DFT results

Cl3AsF6 (space group P2/c, monoclinic) was studied in r²SCAN+D4, where its density equals 2.90 g/cc and its E_compound − E_competing phases equals 15 meV/atom.
Within HSE06, CoTeO4 (space group I41md, tetragonal) is found to have a ΔHf of -1.12 eV atom⁻¹.
CoRb2Se2F (space group P-3m1, trigonal) was studied in r²SCAN+rVV10, where its theoretical Eg equals 1.10 eV.
Within r²SCAN, CoMnCaGe2 (space group P4/mmm, tetragonal) is found to have a magnetization M of 0.00 μB/atom.
Within r²SCAN+U+rVV10, MnRb2Cl6 (space group Fm-3m, cubic) is found to have a magnetization M of 0.00 μB/atom.
Within PBE, ScKSe2 (space group R-3m, rhombohedral) is found to have a V/N of 26.5 Å3/atom.
RhZn13 (space group C2/m) was studied in r²SCAN, where its magnetization M equals 0.00 μB/atom.
Within PBE, TlPt2Se3 (space group P-3m1) is found to have a ΔHf of -0.45 eV atom⁻¹.
Within r²SCAN, ZrPbS3 (space group Pnma, orthorhombic) is found to have a magnetization M of 0.00 μB/atom.
Ag3Ni2F7 (space group Cm) was studied in r²SCAN+U, where its lowest energy among non-FM spin configurations, referenced to FM equals -6 meV per magnetic atom.
sodium manganese trifluoride (space group P1, triclinic) was studied in r²SCAN, where its largest atom-resolved magnetic moment equals 4.23 Bohr magnetons, its μ_0M_s equals 0.67 T and its lowest energy among non-FM spin configurations, referenced to FM equals -9.3 meV per magnetic atom.
Within r²SCAN, Rb2Ca(CO3)2 (space group R-3m) is found to have a magnetization M of 0.00 μB/atom.